DFT results

* Hg3SnS4 in P-43m, #215: DFT (PBEsol) average volume per atom 27 Å³/atom
* CuFe3Sb4Te4 in Pm, #6: SOGGA (remark: not the ground state) average volume per atom 27 Å³/atom
* CaPbBa2Se3S in P1, #1: PET-MAD-S 1.6 (machine-learned potential) average volume per atom 31 Å³/atom
* VNbC in C2/m, #12: PET-OMAD-S (machine-learned potential) average volume per atom 12 Å³/atom